First-principles data

Within r²SCAN, AsGePZn [I2<sub>1</sub>2<sub>1</sub>2<sub>1</sub>] (at 600 K) is found to have a median mean free path Λ of thermal energy carriers of 130 nm, a median speed of heat-carrying phonons of 2.8 km/s and a median lifetime of the phonons responsible for heat conduction of 36 ps.
tetragonal CuCoAlO4 [P4_122] (at 600 K) was studied in r2SCAN+U, where its median mean free path Λ of thermal energy carriers equals 61 nm, its median speed of heat-carrying phonons equals 4.2 km/s and its median lifetime of the phonons responsible for heat conduction equals 13 ps.
Within r²SCAN, aluminum trihydride [Fd-3m] (at 300 K) is found to have a median mean free path Λ of thermal energy carriers of 120 nm, a median speed of heat-carrying phonons of 4.9 km/s and a median lifetime of the phonons responsible for heat conduction of 25 ps.
SmOF [R-3m] (at 300 K) was studied in r²SCAN, where its median mean free path Λ of thermal energy carriers equals 28 nm, its median speed of heat-carrying phonons equals 2.9 km/s and its median lifetime of the phonons responsible for heat conduction equals 9.6 ps.
Within r²SCAN, AsO<sub>5</sub>Sb [P2<sub>1</sub>2<sub>1</sub>2<sub>1</sub>] (at 600 K) is found to have a median mean free path Λ of thermal energy carriers of 22 nm, a median speed of heat-carrying phonons of 2.8 km/s and a median lifetime of the phonons responsible for heat conduction of 7.4 ps.
Within r²SCAN, Nd2TiO5 [Pnma] (at 600 K) is found to have a median mean free path Λ of thermal energy carriers of 21 nm, a median speed of heat-carrying phonons of 3.0 km/s and a median lifetime of the phonons responsible for heat conduction of 7.1 ps.
Within r²SCAN, Ag2SnGeS4 [Pmn21] (at 300 K) is found to have a median mean free path Λ of thermal energy carriers of 33 nm, a median speed of heat-carrying phonons of 1.7 km/s and a median lifetime of the phonons responsible for heat conduction of 18 ps.
Within r²SCAN, Ba2Mg2B2TeO10 [Cmce] (at 600 K) is found to have a median mean free path Λ of thermal energy carriers of 4.2 nm, a median speed of heat-carrying phonons of 2.8 km/s and a median lifetime of the phonons responsible for heat conduction of 1.8 ps.
Al<sub>3</sub>Cu<sub>2</sub> [P-3m1] (at 600 K) was studied in r²SCAN, where its median mean free path Λ of thermal energy carriers equals 11 nm, its median speed of heat-carrying phonons equals 3.5 km/s and its median lifetime of the phonons responsible for heat conduction equals 3.0 ps.
Within r²SCAN, Ga<sub>3</sub>PSe<sub>3</sub> [Pmn2<sub>1</sub>] (at 600 K) is found to have a median mean free path Λ of thermal energy carriers of 31 nm, a median speed of heat-carrying phonons of 2.0 km/s and a median lifetime of the phonons responsible for heat conduction of 15 ps.
NiMnF6 [R-3] (at 300 K) was studied in r2SCAN+U, where its median mean free path Λ of thermal energy carriers equals 30 nm, its median speed of heat-carrying phonons equals 3.3 km/s and its median lifetime of the phonons responsible for heat conduction equals 8.9 ps.
rock-salt muriate of potash (at 300 K) was studied in r2SCAN+rVV10, where its median mean free path Λ of thermal energy carriers equals 13 nm, its median speed of heat-carrying phonons equals 2.5 km/s and its median lifetime of the phonons responsible for heat conduction equals 4.1 ps.
Ba<sub>2</sub>F<sub>2</sub>Se<sub>2</sub>Zn [P-4m2] (at 300 K) was studied in r²SCAN, where its median mean free path Λ of thermal energy carriers equals 15 nm, its median speed of heat-carrying phonons equals 1.8 km/s and its median lifetime of the phonons responsible for heat conduction equals 8.8 ps.
Within r²SCAN, ordered Sn<sub>0.75</sub>Ge<sub>0.25</sub>O<sub>2</sub> [Immm] (at 300 K) is found to have a median mean free path Λ of thermal energy carriers of 65 nm, a median speed of heat-carrying phonons of 3.7 km/s and a median lifetime of the phonons responsible for heat conduction of 16 ps.
Within r2SCAN+rVV10, diyttrium tritelluride [Fddd] (at 600 K) is found to have a median mean free path Λ of thermal energy carriers of 35 nm, a median speed of heat-carrying phonons of 1.7 km/s and a median lifetime of the phonons responsible for heat conduction of 16 ps.
CaCuTe<sub>3</sub>Y [P2<sub>1</sub>/m] (at 300 K) was studied in r2SCAN+rVV10, where its median mean free path Λ of thermal energy carriers equals 34 nm, its median speed of heat-carrying phonons equals 1.9 km/s and its median lifetime of the phonons responsible for heat conduction equals 19 ps.
euclase (AlBeHO<sub>5</sub>Si) (at 300 K) was studied in r²SCAN, where its median mean free path Λ of thermal energy carriers equals 110 nm, its median speed of heat-carrying phonons equals 5.5 km/s and its median lifetime of the phonons responsible for heat conduction equals 18 ps.
CsGdMo<sub>2</sub>O<sub>8</sub> [P2/c] (at 600 K) was studied in r²SCAN, where its median mean free path Λ of thermal energy carriers equals 0.93 nm, its median speed of heat-carrying phonons equals 1.6 km/s and its median lifetime of the phonons responsible for heat conduction equals 0.60 ps.
CoGeO<sub>4</sub>Zn [P4<sub>1</sub>22] (at 300 K) was studied in r2SCAN+U, where its median mean free path Λ of thermal energy carriers equals 180 nm, its median speed of heat-carrying phonons equals 3.6 km/s and its median lifetime of the phonons responsible for heat conduction equals 30 ps.
Within r2SCAN+rVV10, BaIn<sub>2</sub>P<sub>2</sub> [P2<sub>1</sub>/m] (at 600 K) is found to have a median mean free path Λ of thermal energy carriers of 16 nm, a median speed of heat-carrying phonons of 1.7 km/s and a median lifetime of the phonons responsible for heat conduction of 8.5 ps.
F<sub>6</sub>IrNi [R-3] (at 300 K) was studied in r2SCAN+U, where its median mean free path Λ of thermal energy carriers equals 32 nm, its median speed of heat-carrying phonons equals 2.8 km/s and its median lifetime of the phonons responsible for heat conduction equals 12 ps.
Within r2SCAN+U, trimanganese tellurate [R-3] (at 600 K) is found to have a median mean free path Λ of thermal energy carriers of 14 nm, a median speed of heat-carrying phonons of 3.0 km/s and a median lifetime of the phonons responsible for heat conduction of 3.6 ps.
KLaSiSe4 [P21] (at 300 K) was studied in r2SCAN+rVV10, where its median mean free path Λ of thermal energy carriers equals 12 nm, its median speed of heat-carrying phonons equals 1.6 km/s and its median lifetime of the phonons responsible for heat conduction equals 7.3 ps.
LaN<sub>2</sub>PaTe [I4mm] (at 300 K) was studied in r²SCAN, where its median mean free path Λ of thermal energy carriers equals 17 nm, its median speed of heat-carrying phonons equals 2.3 km/s and its median lifetime of the phonons responsible for heat conduction equals 8.9 ps.
IrSbTe [P2<sub>1</sub>3] (at 300 K) was studied in r²SCAN, where its median mean free path Λ of thermal energy carriers equals 75 nm, its median speed of heat-carrying phonons equals 2.4 km/s and its median lifetime of the phonons responsible for heat conduction equals 34 ps.
platinum sesquisulfide [R-3m] (at 600 K) was studied in r2SCAN+rVV10, where its median mean free path Λ of thermal energy carriers equals 73 nm, its median speed of heat-carrying phonons equals 2.6 km/s and its median lifetime of the phonons responsible for heat conduction equals 21 ps.
Within r2SCAN+U, Ni<sub>2</sub>O<sub>5</sub>Sr<sub>3</sub> [Immm] (at 600 K) is found to have a median mean free path Λ of thermal energy carriers of 10 nm, a median speed of heat-carrying phonons of 3.4 km/s and a median lifetime of the phonons responsible for heat conduction of 2.7 ps.
Within r²SCAN, Hf3AlN [Cmcm] (at 600 K) is found to have a median mean free path Λ of thermal energy carriers of 33 nm, a median speed of heat-carrying phonons of 2.0 km/s and a median lifetime of the phonons responsible for heat conduction of 19 ps.
IrMnS<sub>3</sub> [R-3] (at 300 K) was studied in r²SCAN, where its median mean free path Λ of thermal energy carriers equals 81 nm, its median speed of heat-carrying phonons equals 2.5 km/s and its median lifetime of the phonons responsible for heat conduction equals 28 ps.
Al<sub>2</sub>CaO<sub>6</sub>Si [Cc] (at 600 K) was studied in r²SCAN, where its median mean free path Λ of thermal energy carriers equals 16 nm, its median speed of heat-carrying phonons equals 4.7 km/s and its median lifetime of the phonons responsible for heat conduction equals 3.0 ps.
SrGa4S7 [Pmn21] (at 300 K) was studied in r²SCAN, where its median mean free path Λ of thermal energy carriers equals 20 nm, its median speed of heat-carrying phonons equals 1.6 km/s and its median lifetime of the phonons responsible for heat conduction equals 11 ps.
Within r²SCAN, AlGaMgS<sub>4</sub> [I-4] (at 300 K) is found to have a median mean free path Λ of thermal energy carriers of 97 nm, a median speed of heat-carrying phonons of 3.0 km/s and a median lifetime of the phonons responsible for heat conduction of 29 ps.